First-principles data

crystal  space group  system  functional  remark  surface energy [J/m²]
BeNi2Ta (20-21)  P6_3/mmc, #194  non-spin-polarized  DFT-PBEsol  -  2.9
TaNi2Ru  P42/mmc  (001) surface  DFT-r2SCAN  -  3.0
AlCu2BTe4 (101)  I-4, #82  -  DFT-r2SCAN  -  0.4
Al2GaFe5 (321)  I4/mmm, #139  -  DFT-r2SCAN  -  1.9
Ga7Cs3Ge6As4 (100)  F-43m, #216  -  r2SCAN+rVV10  -  0.8
Pt2YB (10-11)  P6_222, #180  -  DFT-r2SCAN  -  1.8
Sr2La2Mg2TaSbO12  P1  (110) surface  DFT-r2SCAN  may be polar  1.5
Sr20Ge11 (111)  Amm2, #38  -  DFT-r2SCAN  -  0.6
scandium diiodide (0001)  P-3m1, #164  -  r2SCAN+D4  -  0.1
Cd3Se2S  Cc  (33-1) surface  r2SCAN+rVV10  -  0.5
Ti4Sr4O11 (010)  Amm2, #38  -  DFT-r2SCAN  -  1.2
CdMgAg2I6 (01-15)  R3, #146  -  DFT-r2SCAN  -  0.1
V3Ta3C (311)  Fd-3m, #227  -  DFT-r2SCAN  -  3.2
AlZn2Zr (100)  P4/mmm, #123  -  DFT-PBEsol  -  1.9
Y2Si3 (010)  Cmcm, #63  -  DFT-r2SCAN  -  1.1
lithium thioindate (0001)  R-3m, #166  -  r2SCAN+rVV10  -  0.6